Simulation summary

[PBEsol ΔSCF on r2SCAN+rVV10 geometries] bare Cu(111), surface Cu atom (bonded to 9 Cu, and to N of the adsorbate; 0.2 Å above the adsorbate-free surface's top heavy atom) beside intact adsorbed BuNH2, coverage 1.14 per nm² (remark: its lab check passed, but had no case like this): Fermi-referenced Cu 2p3/2 XPS binding energy calibrated to a single measured peak = 932.53 eV, ΔEB(Cu 2p3/2) relative to the substrate line = -0.28 eV